DFT results

[r2SCAN] BaSiO3 [P63/mmc]: STH binding energy = 0.53 eV, depth of the hole polaron level = 1.94 eV
[r2SCAN] natisite-type lithium titanium silicate: STH binding energy = 0.57 eV, depth of the hole polaron level = 2.61 eV
[r2SCAN+rVV10] Rb15Ga(BF4)Br15 [R3m]: STH binding energy = 1.41 eV, depth of the hole polaron level = 2.93 eV
[r2SCAN] Na3BO3 (sodium orthoborate) [P63/m]: STH binding energy = 0.92 eV, depth of the hole polaron level = 2.10 eV
[r2SCAN+rVV10] GaCl3 [R-3]: STH binding energy = 0.87 eV, depth of the hole polaron level = 2.73 eV
[r2SCAN] NaBiHf2O6 [R3]: STH binding energy = 0.66 eV, depth of the hole polaron level = 1.56 eV
[r2SCAN] Zn7Ge(SH)12F4 [C2]: STH binding energy = 1.08 eV, depth of the hole polaron level = 2.43 eV
[r2SCAN+rVV10] H2Si2C2O [P-3m1] (remark: no self-trapped carrier was found): STH binding energy = 0.00 eV
[r2SCAN] Be2P2O7 [Pnma]: STH binding energy = 0.94 eV, depth of the hole polaron level = 2.39 eV, energy level above the VBM of a hole self-trapped on O = 2.39 eV
[r2SCAN] Cs2B12H12 (cesium dodecaborate) [Fm-3]: STH binding energy = 0.74 eV, depth of the hole polaron level = 1.75 eV
[r2SCAN] TlF3 (thallium(III) fluoride) [Pnma]: STH binding energy = 1.21 eV, depth of the hole polaron level = 3.10 eV
[r2SCAN] BaCa2O3 [P-3m1]: STH binding energy = 0.41 eV, depth of the hole polaron level = 1.38 eV